{"compound": "low-density amorphous InGaZnO₄ (5.24 g/cm³)", "system": "O atom (bonded to 2 In and 1 Ga; 3.11 Å from the defect) at an O vacancy (charge +2; the missing O was bonded to 1 In, 1 Ga and 2 Zn; nearest metals In at 2.3 Å, Zn at 2.4 Å, Zn at 2.5 Å, Ga at 2.8 Å and Zn at 3.4 Å)", "method": "HSE06 on r²SCAN geometries", "remark": "such values missed their lab check; a learned potential made the glass", "electric quadrupole coupling constant C_Q of the O-17 nucleus [MHz]": 6.37}